DFT results

Task: estimate the r²SCAN+rVV10 result for Na4Cd3Se5 (space group Pnma).
Answer: electron DOS effective mass 0.17 m_e, effective density of states in the conduction band at room temperature 1.8e+18 cm^-3, energy separation to the next conduction band 0.79 eV, hole effective mass 1.3 m_e, DOS effective mass m*_DOS (holes) 2.8 m_e and effective DOS N_v (T = 300 K) 1.2e+20 cm^-3

Q: What does r²SCAN+rVV10 give for Ba6Si2I3Cl (space group C2/m)?
A: The average volume of barium atoms by Bader partitioning is 31.8 Å3, the average volume of silicon atoms by Bader partitioning is 51.8 Å3, the average volume of iodine atoms by Bader partitioning is 55.2 Å3 and the average volume of chlorine atoms by Bader partitioning is 35.9 Å3.

Q: What does r2SCAN give for tetragonal NiCu2Au4 (space group No. 139)?
A: The N(E_F) with SOC is 0.39 per eV per atom.

Q: What does r²SCAN+U give for trigonal NiPtGeO6 (space group No. 163)?
A: The volume magnetization μ_0M is 0.51 T and the spin polarization P at the Fermi energy is -100 %.

Q: What does r2SCAN give for TiPd3Au2 (space group Cmmm)?
A: The bulk modulus B is 177 GPa.

Task: estimate the r2SCAN result for orthorhombic Ti4InN (space group No. 63).
Answer: product of resistivity and electron mean free path along the least favourable axis 38.8 ×10⁻¹⁶ Ω m² and charge-current spin polarization P_j -9 %

Task: estimate the r2SCAN result for monoclinic MgPd6Au2 (space group No. 12).
Answer: Re ε_r at 633 nm wavelength -10 and imaginary relative permittivity (2nk) at 633 nm 18

Task: estimate the r2SCAN result for orthorhombic AuScO3 (space group No. 65).
Answer: mean net atomic charge of Au from Bader analysis 1.20 e, mean net atomic charge of Sc from Bader analysis 2.12 e and mean net atomic charge of O from Bader analysis -1.11 e

Q: What does r²SCAN+U give for PdCrO2 delafossite?
A: The shear modulus μ is 73.0 GPa, the Young's modulus is 194 GPa, the Poisson ratio is 0.33, the crystallographic density D_x is 7.04 g cm⁻³, the inverse volume compressibility is 177 GPa and the universal anisotropic index is 1.3.

Q: What does r2SCAN give for orthorhombic ZrRhIn2 (space group No. 63)?
A: The number of electrons in occupied 4d states per Zr atom is 2.9, the zirconium 4d band centre (filled states only, Fermi level at zero) is -2.26 eV, the number of electrons in occupied 4d states per Rh atom is 8.4, the rhodium 4d band centre (filled states only, Fermi level at zero) is -2.80 eV, the number of electrons in occupied 5s states per In atom is 1.1 and the indium 5s band centre (filled states only, Fermi level at zero) is -6.21 eV.

Q: What does r²SCAN+U give for GdCrSO6 (space group P-31c)?
A: The energy separation to the next valence band of the same spin is 0.00 eV.

Q: What does r2SCAN give for tetragonal Zn12Bi (space group No. 139)?
A: The average volume of zinc atoms by Bader partitioning is 15.0 Å3 and the average volume of bismuth atoms by Bader partitioning is 26.2 Å3.

Task: estimate the r2SCAN result for trigonal ScZrCS (space group No. 164).
Answer: unscreened free-carrier plasma energy ħω_p 2.83 eV, minimum unscreened ħω_p over polarizations 0.71 eV, lowest plasmon energy ħω_pl 19.79 eV, fraction of incident sunlight absorbed by an opaque specimen 56 %, visible transmittance T_vis at a film thickness of 10 nm 40 % and spectral extent of optical hyperbolicity 0.59 eV

Task: estimate the r2SCAN result for hexagonal Hf2In (space group No. 194).
Answer: average imaginary part of the interband relative permittivity (800–2500 nm) 22

Task: estimate the r2SCAN result for La2ScRh3Ge4 (space group P-4m2).
Answer: plasma energy ħω_p 3.95 eV, root mean square (RMS) electron velocity on the Fermi surface 4.66 ×10⁵ m/s, figure of merit ρ_0λ 15.6 ×10⁻¹⁶ Ω m², lowest plasma frequency ω_p 2.08 eV, max. plasma freq. 4.60 eV and resistivity–mean free path product along the best axis 11.8 ×10⁻¹⁶ Ω m²

Q: What does r2SCAN give for tetragonal Zr2FeGe2 (space group No. 127)?
A: The largest magnetic moment from the spin density integrated over an atomic sphere is 2.74 μB, the avg. spin splitting (VBM − 1 eV to VBM) is 0.045 eV, the mean spin-splitting energy over the first 1 eV of the unoccupied bands is 0.063 eV, the maximum current spin polarization is 0.0 % and the total energy of the lowest non-AM ordering minus that of the lowest AM ordering is 34 meV per magnetic atom.